Simulation summary

gallium zinc oxide (amorphous, 1 Ga per 5 Zn), Zn atom (bonded to 4 O; 3.26 Å from the defect) at an O vacancy holding two H (charge 0; as two H on metals; the missing O was bonded to 4 Zn; nearest metals Zn at 1.6 Å, Zn at 2.1 Å, Zn at 2.1 Å, Zn at 2.7 Å and Zn at 3.5 Å) by LAK on r2SCAN geometries (remark: such values missed their lab check; a learned potential made the glass; includes a lasting rearrangement of the glass; the sign means little, as η is near 1) => ⁶⁷Zn quadrupolar coupling constant C_Q -12.7 MHz
amorphous Ga-Zn oxide (Ga:Zn = 1:2), Zn atom (bonded to 4 O at 1.84 to 2.01 Å), defect-free, quenched sample 7 by r2SCAN with semicore states (remark: such values missed their lab check; a learned potential made the glass) => ⁶⁷Zn quadrupolar coupling constant C_Q 21.3 MHz
amorphous In-Zn oxide (In:Zn = 1:2), Zn atom (bonded to 5 O; to 4 O without the defect; 3.41 Å from the defect) at an O vacancy holding one H (charge +1; as H on metal; the missing O was bonded to 2 In and 2 Zn; nearest metals Zn at 1.9 Å, In at 2.1 Å, In at 2.2 Å, Zn at 2.7 Å and Zn at 3.4 Å) by HSE06 on r2SCAN geometries (remark: such values missed their lab check; a learned potential made the glass; includes a lasting rearrangement of the glass) => ⁶⁷Zn quadrupolar coupling constant C_Q 31.7 MHz